DFT results

## potassium gallium chloride (KGa$_{3}$Cl$_{8}$) in C2/m
r2SCAN+rVV10 results
electron mass (along b): 1.1 m_e
electron mass (at 21° from the normal to the bc plane): 1.3 m_e
electron mass (at 21° from c): 3.0 m_e